Compound, System, Functional, Remark, Result
N vacancy plus F close to the interface between SiO2 and the (1-100) face of GaN, "depth in GaN = 0.5 Å, relative to interface 1", hybrid DFT (HSE06), one site in one model; not checked against measurements, binding energy relative to an isolated F atom with the Fermi level at the conduction band minimum of GaN (positive = bound) 4.98 eV
"arsenic dangling bond with three Ga neighbours plus an added F atom, near the interface of a HfO2 on GaAs(110) stack", "depth 1.1 Å in GaAs, interface 2 = lower (110) GaAs face meeting HfO2", DFT (r2SCAN), "one site in one model; the site was built around H, so may be tight; a lower structure may be missing; the passivant doesn't stay bonded at the defect; the defect moves or rebonds away from this site; its depth differs with its charge; not checked against measurements", "fluorine binding energy (positive when bound, relative to the free atom) for a charge-conserving reaction at q = -1 5.04 eV; E_bind(F) (relative to the isolated atom, ε_F at the VBM of GaAs, positive if exothermic) 5.04 eV; BE w.r.t. free F atom (positive = bound, midgap E_F in GaAs) 5.34 eV; binding energy relative to an isolated F atom with the Fermi level at the conduction band minimum of GaAs (positive = bound) 5.76 eV"
O-deficient site (V_O) with added F close to the a-HfO2/a-SiO2 interface, distance from interface 1 into the amorphous HfO2: 5.5 Å, hybrid DFT (HSE06), one site in one model; not checked against measurements, "fluorine binding energy (positive when bound, relative to the free atom) for a charge-conserving reaction at q = +1 6.79 eV; detachment energy of fluorine as a free atom when the Fermi level lies at the conduction band edge of amorphous HfO2 5.59 eV"
"dangling bond on a Si atom bonded to three O, with F added, near the interface of SiO2 on Si(001) in model no. 2", distance from interface 1 into the amorphous SiO2: 2.6 Å, hybrid DFT (HSE06), "one site in one model; the site was built around H, so may be tight; a lower structure may be missing; not checked against measurements", "fluorine binding energy (positive when bound, relative to the free atom) for a charge-conserving reaction at q = 0 6.97 eV; binding energy relative to an isolated F atom with the Fermi level at Si midgap (positive = bound) 6.97 eV; binding energy relative to an isolated F atom with the Fermi level at the Si conduction band minimum (positive = bound) 6.97 eV"
Si₂=N• dangling bond with added F near the polar-face Si3N4/Al0.25Ga0.75N interface, "1.8 Å into amorphous Si3N4 from interface 2 (N face, (000-1), of Al0.25Ga0.75N)", DFT (r2SCAN), "one site in one model; the site was built around H, so may be tight; a lower structure may be missing; a nearby site is lower; a lower state of another sort isn't counted; not checked against measurements", "fluorine binding energy (positive when bound, relative to the free atom) for a charge-conserving reaction at q = 0 2.28 eV; fluorine binding energy (positive when bound, relative to the free atom) for a charge-conserving reaction at q = -1 0.03 eV"
O-deficient site (V_O) with added F close to the a-SiO2/a-InGaZnO4 interface, distance from interface 2 into the amorphous SiO2: 0.1 Å, HISS, one site in one model; not checked against measurements, "fluorine binding energy (positive when bound, relative to the free atom) for a charge-conserving reaction at q = +1 7.08 eV; fluorine binding energy (positive when bound, relative to the free atom) for a charge-conserving reaction at q = 0 4.99 eV; detachment energy of fluorine as a free atom when the Fermi level lies at the conduction band edge of amorphous InGaZnO4 5.72 eV"
O-deficient site (V_O) with added F close to the a-ZrO2/a-Al2O3 interface, distance from interface 1 into the amorphous Al2O3: 1.9 Å, HISS, one site in one model; a lower structure may be missing; not checked against measurements, "binding energy of F relative to a free F atom (positive if bound), Fermi level at the VBM of amorphous ZrO2 0.82 eV; binding energy with respect to atomic F (positive = exothermic binding) at E_F = E_V + E_g/2 of amorphous ZrO2 3.75 eV"
F at an N vacancy near the interface of hexagonal BN with monolayer WSe2, 1.9 Å into the h-BN from interface 1, HSE06+D3(BJ), one site in one model; includes a wider rearrangement of the stack; not checked against measurements, "fluorine binding energy (positive when bound, relative to the free atom) for a charge-conserving reaction at q = +1 3.92 eV; E_b relative to an isolated F atom (positive if bound), E_F at the valence-band maximum of monolayer WSe2 4.48 eV"
F-decorated V_S near the interface between amorphous SiO2 and monolayer MoS2, "z = 1.5 Å into the MoS2 monolayer, with z = 0 at interface 1", r2SCAN+rVV10, one site in one model; not checked against measurements, "fluorine binding energy (positive when bound, relative to the free atom) for a charge-conserving reaction at q = 0 4.49 eV; E_b relative to an isolated F atom (positive if bound), E_F at the valence-band maximum of monolayer MoS2 5.45 eV; binding energy (positive if bound) relative to a free F atom, Fermi level at mid-gap of monolayer MoS2 4.58 eV"